Calculated properties

low-density non-crystalline InGaZnO$_4$ (mass density 4.75 g/cm³), Ga atom (bonded to 4 O; 3.19 Å from the defect) at an O vacancy holding one H (charge -1; as H on metal; the missing O was bonded to 2 In and 1 Zn; nearest metals Zn at 1.8 Å, In at 2.3 Å, In at 2.3 Å, Ga at 3.2 Å and Ga at 3.7 Å); r2SCAN meta-GGA (remark: such values missed their lab check; a learned potential made the glass; metals trap two of the electrons, and in HSE06 such forms are almost never as stable as charge +1); quadrupole interaction constant C_Q of the ⁷¹Ga nucleus: -17.4 MHz; quadrupole asymmetry parameter η: 0.48
NH$_2$-terminated α-cristobalite SiO$_2$(101) (4.9 NH$_2$/nm²), band of the symmetric Si-C stretch of CH3 bonded to Si (mixed with the bend of NH bonded to two Si; one mode per cell) at the reacting site after the step N-H* + SiMe3(NMe2) → N-SiMe3* + HNMe2, 1.6 nm² per periodic cell; rev-vdW-DF2 (remark: not checked against measurements; one of several forms of this termination; the product may have lower forms; less sure, as it couples to atoms that were held); infrared intensity I$_⊥$ (per cell, field perpendicular to the surface plane): 0.2 km/mol